Computed values

We ran r2SCAN on WNi6Zn (space group Cmmm) and found that its average energy of a set of vacancies is 1.37 eV.
We ran r2SCAN on the (30-32) facet of ScPdZn (space group P-62m) and found that its electron work function is 3.71 eV.
We ran r2SCAN on the (11-20) facet of Sr4PdO6 (space group R-3c) and found that its ionization potential is 3.58 eV.
We ran r2SCAN on Eu2VO4 (space group I4/mmm) and found that its formation energy per atom is -3.12 eV/atom.